Simulation summary

With a mean-field microkinetic model on RPBE//rev-vdW-DF2 (worse than guessing on published processes), we obtain for three-step thermal ALD of NiSi on Ni,Si-terminated NiSi (010) (b < a < c) with Ni(CH2CHCH2)2 first, SiHCl3 second and H2 third (doses: 10 Pa for 2 s then 100 Pa for 10 s then 100 Pa for 10 s, with 5 s purges) (remark: this model missed its lab check; growth from the precursor alone may be false; the precursor already loosens a ligand as it lands; the model has no sink for the precursor's carbon, so any that stays limits growth; saturation is unsure, as dense layers rebuild the surface; self-limited growth, off the film's composition, with solid C favoured; not yet steady) a net Ni growth per cycle (100 °C) of 0.19 atoms/nm² and a net Si growth per cycle (100 °C) of 0.00 atoms/nm².